DFT results

ScCo2In (Pmma, orthorhombic) | r2SCAN | atomic volume 17 Å3/atom
La2AlRhO6 (Pmc21, orthorhombic), (001) face | r2SCAN | specific surface energy 1.6 J/m^2
BiTeI (P3m1, trigonal), (11-20) face | r2SCAN+D4 | specific surface energy 0.4 J/m^2
Na2Ir2O7 (I41md, tetragonal) | r2SCAN (remark: the magnetic order is undecided) | largest site-resolved magnetic moment 0.91 μ_B | μ_0M_s 0.00 T | absolute value of the spin polarization at EF 0.00 % | min(E_non-FM) − EFM -13 meV per magnetic atom